| Crystal | Symmetry | System | Method | Remark | Surface energy [J/m2] |
|---|---|---|---|---|---|
| Nb5Pd4Au | P4/mmm | (110) surface, 7.9 Å film | hybrid DFT (HSE06) | doubtful: it includes the strain energy of another functional's geometry | 2.2 |